Computed values

| formula | space group | system | functional | remark | result |
|---|---|---|---|---|---|
| rearranged, otherwise bare β-Si3N4(0001) slab with Cl adatoms at an areal density of 9.3 nm⁻² | - | 1.50 nm² cell | HSE06//r²SCAN+rVV10 | a rebuilt layer, which a real surface needn't reach | E_v of the slab's upper half relative to E_vac -7.44 eV; CBM of the slab's upper half vs. vacuum -2.56 eV |
| gas-phase ligand exchange between MoOF4 and Al(C2H5)3 to form MoO(C2H5)F3 and Al(C2H5)2F | - | - | ωB97M-V//ωB97X-D3(BJ) | not checked against measurements | enthalpy change of the reaction at 298 K -100.5 kJ/mol; ΔG_rxn (100 °C, 1 bar) -106.7 kJ/mol; ΔG_rxn (200 °C, 1 bar) -108.7 kJ/mol; ΔG_rxn (300 °C, 1 bar) -110.7 kJ/mol; ΔG_rxn (400 °C, 1 bar) -112.8 kJ/mol |
| amorphous SiO2 with 4.1 OH groups/nm² | - | C atom (in C6H16N2Zr; bonded to 3 H and C; one of 2 alike) of the adsorbed product of the step O-H* + O-Zr(NEtMe)3* → (O)2Zr(NEtMe)2* + HNEtMe (earlier: Zr(NEtMe)4 binds at O-H and loses NEtMe as HNEtMe), coverage 0.69 per nm² | r²SCAN+rVV10 | one small patch, and a learned potential made the glass; the surface is metastable, as it has a lower form; the product may have lower forms | internuclear distance of the carbon-hydrogen bond 1.09 angstrom; d_C-C 1.52 angstrom; z − z(top heavy atom of the adsorbate-free surface) 0.7 angstrom |
| water attack on the Si-H bond of the SiH(GeH3)2-H cluster (model for SiGe), aided by NH3, in aqueous solution | - | 3 further explicit waters, etchant at 1 mol/L, associative path | LC-ωPBE-D3(BJ)/SMD//B3LYP-D4 | this method missed its lab check; no saddle was found, so a constrained structure stands in for it | free energy of the second transition state (Si–H bond breaking) relative to the isolated reactants at 25 °C 102.6 kJ/mol |
| clean GaAs(110) surface with an adsorbed Bi_4 cluster | - | unreacted with the surface | rev-vdW-DF2 | the same calculation in r2SCAN+rVV10 missed its lab check | total energy difference, heaped or upright configuration minus flat-lying configuration 0.64 eV |
| clean (-111) face of HfO2 in the monoclinic phase | - | reacted dicobalt hexacarbonyl tert-butylacetylene (rearranged), coverage 0.76 per nm² | r²SCAN on r²SCAN+rVV10 geometries | other products may be lower | change in the vacuum energy level from the adsorbate-free to the adsorbate-covered surface -0.90 eV |
| non-inverted GaS bilayer with AbbA AbbA stacking (sites lettered from the bottom, anions in capitals) | - | at -4% biaxial strain, sites lettered from the bottom, anions in capitals | HSE06-D3(BJ) on r²SCAN+rVV10 geometries | not checked against measurements; sensitive to the layer spacing, which this method didn't relax | stacking energy relative to AbbA BccB 80.15 meV per unit cell |
| reaction Cu(dmap)2* → Cu(dmap)* + dmap* on Al-terminated θ-CuAl2(001) precovered with 10.9 O per nm² | - | 1.83 nm² cell, dmap: 1-dimethylamino-2-propoxide | r²SCAN+rVV10//rev-vdW-DF2 | the same calculation in rev-vdW-DF2 missed its lab check on clean surfaces' barriers; the surface itself rearranges; the layer rearranges into a lower form than its reference; the layer has a lower arrangement that the search missed; the layer rearranges into a higher form than its reference, and a lower one may exist | transition-state energy relative to the separately adsorbed products 3.16 eV |
| layered hexagonal AlN doped with 8.33 cat% Y, held flat | - | clamped to the wurtzite phase's (0001) plane at -2% biaxial strain, one quasi-random Al44Y4N48 cell | HSE06 on r²SCAN+rVV10 geometries | this method missed its lab check | computed energy band gap (counting any defect levels) 3.95 eV |
| bare Ta(110) | - | C atom (in C6H18N3Ti; bonded to 3 H and N; C-N 1.44 Å) of the adsorbed product of the step Ti(NMe2)4 → Ti(NMe2)3* + NMe2*, coverage 0.81 per nm² | r²SCAN on r²SCAN+rVV10 geometries | the product may have lower forms | C Bader charge (ground state) 0.32 e |
| NiSi(010) (clean surface, Pnma indexing, b = shortest axis) | - | C atom (bonded to 3 H and N; one of 6 alike) of intact adsorbed HfCp(NMe2)3, coverage 0.44 per nm² | r²SCAN ΔSCF on r²SCAN+rVV10 geometries | not checked against measurements; the thin slab distorts; the surface is metastable, as it has a lower form | C 1s CLS (ref.: C bonded to 3 H and N in HfCp(NMe2)3 gas, WF of adsorbate-free surface added) -0.24 eV; initial-state part of the C 1s shift (relative to C bonded to 3 H and N in gaseous HfCp(NMe2)3, after adding the adsorbate-free surface's work function) 1.61 eV; final-state (screening) part of the C 1s shift (relative to C bonded to 3 H and N in gaseous HfCp(NMe2)3, after adding the adsorbate-free surface's work function) -1.85 eV |
| (01-12) InF3 surface | - | ligand transfer F* + SiCl4 → Cl* + SiFCl3, which hands Cl to a top In atom (originally bonded to 6 F; already with 1 Cl in place of as many F), 1.17 nm² cell | ωB97M-V//r²SCAN+rVV10 | not checked against measurements | adsorption energy before reaction (negative if bound) -0.49 eV; overall reaction energy for the lowest-energy surface structure found, separated reactants to separated products -0.52 eV |
| α-Al2O3 | R-3c, No. 167 | Cl_{O}, net spin 1 μB at charge 0 and 0 μB at charge -1 | HSE06 | one charge is never the lowest (negative U) | configuration coordinate displacement ΔQ for the 0/-1 transition 1.94 amu^½ Å; largest atomic displacement between the 0 and -1 charge states 0.21 angstrom |
| the gas-phase reaction MoCp2 + Si(NH2)(OSiH3)3 → MoH(NHSi(OSiH3)3)Cp2 | - | second reactant: a molecular model of an amino group on oxide; surface modeled: silicon oxynitride | ωB97X-D3(BJ) | - | ΔS of reaction at 1 bar and 298 K -237.7 J/(mol K); zero-point vibrational energy contribution to the heat of reaction 9.8 kJ/mol |
| Zn_6 cluster on uncovered β-Mo2N(001) | - | unreacted with the surface | r²SCAN+rVV10 | this method missed its lab check; the slab's magnetism may be an artefact | total energy difference, heaped or upright configuration minus flat-lying configuration 1.19 eV |
| InN (P63mc) at a doping level of 2.0×10²¹ cm⁻³ (6.25% substitution of N by S) | - | periodic array of neutral dopants, at the undoped r2SCAN lattice, no spin-orbit coupling | TASK on r²SCAN geometries | not checked against measurements | Fermi energy referenced to the CBM (RBA, dopant-free host, same electron density) 2.061 eV; density of states at E_F with the host bands unperturbed and E_F shifted to give the same electron concentration 2.7e+21 per eV per cm³ |
| monoclinic O2Zr | P21/c, No. 14 | Al_{Zr}–H_{i}, charge -1, spin 1/2, about C1 symmetry, nucleus: Zr with 7 O at 2.08 to 2.41 Å, with the most spin | r²SCAN on HSE06 geometries | this charge is never the stable one | Voronoi atomic spin population ρ 0.307 electrons |
| cubic O3Y2 | Ia-3, No. 206 | Bi_{Y}, on the Y site with 6 O neighbours at a mean 2.28 Å, net spin 0 μB at charge -2 and 1 μB at charge -3, in a metastable form at charge -3 | HISS | one charge is never the lowest (negative U); the host also self-traps holes; such values missed their lab check | 0 K emission peak width (FWHM) for capture of a VBM hole by the -3 charge state 0.51 eV |
| Si3H8 on Si-terminated C54 TiSi2(111) with preadsorbed C6H6 (1.7 nm⁻²) | - | 1.82 nm² cell | rev-vdW-DF2 | this method missed its lab check on clean surfaces; a pose with a barely broken bond is lower; an adsorbed state may be short-lived; it may split as it lands; the clean surface's cell may differ in width; it binds differently on the clean surface | adsorption energy difference from the bare surface (positive if weaker) 0.17 eV |
| reaction Cu(Cp)* → Cu* + (Cp)* on Cu(111) | - | - | RPBE//rev-vdW-DF2 | this method puts whole depositions too far uphill | surface reaction energy ΔE, each adsorbate in its own cell 0.76 eV |
| a-GaZnO (Ga:Zn = 1:5) | - | Zn atom (bonded to 3 O; to 4 O without the defect; 2.48 Å from the defect) at an O vacancy (charge 0; the missing O was bonded to 2 Ga and 1 Zn; nearest metals Ga at 1.6 Å, Ga at 1.8 Å, Zn at 2.5 Å, Zn at 3.0 Å and Zn at 3.4 Å) | r2SCAN | such values missed their lab check; a learned potential made the glass | ⁶⁷Zn C_Q 44.2 MHz; electric field gradient asymmetry parameter 0.56 |
| HfZrO4 | Pc | La on Hf's site next to Ti on Hf's site, polar orthorhombic phase, Hf and Zr in alternate (001) planes, charge 0, spin 1/2, about C1 symmetry, nucleus: Ti with 7 O at 1.86 to 2.40 Å, part of the defect, 2.16 Å from the atom with the most spin | r²SCAN on HSE06 geometries | transition-metal guests' couplings missed their lab check; a lower, rearranged state exists; much of the isotropic part may be the PAW potential's error; the orbital term is left out, and may be large; in a test radical the isotropic part was over 25% off the all-electron value | isotropic hyperfine parameter a for ⁴⁷Ti 5.36 MHz |
| SiF adsorbed on Ir(100) | - | 1.19 nm² cell | rev-vdW-DF2 | lies above a mixture of thinner and denser layers in rev-vdW-DF2 | surface work function at 2.5 adsorbates/nm² 6.24 eV; Bader net charge per adsorbed species (mean) at 2.5/nm² 0.81 e |
| 2H-WS2:Fe (P63/mmc, [Fe] = 7.7×10²⁰ cm⁻³, 4.17% of W sites) | - | bulk layered crystal, periodic array of neutral dopants, at the undoped r2SCAN+rVV10 lattice, site symmetry -6m2, no spin-orbit coupling | r²SCAN on r²SCAN+rVV10 geometries | not checked against measurements; another form is close in energy, and other methods may prefer it; the valence band edge is ill-defined | dopant-induced shift ΔE of the lowest-lying sublevel of the majority-spin valence-band edge -0.243 eV; spectral weight, lowest split VBM level (majority spin) 60 %; ΔE_VBM (doped − undoped, 2nd-lowest sublevel, maj. spin) 0.494 eV; majority-spin spectral weight carried by the second-lowest level arising from the splitting of the valence band maximum (VBM) 36 % |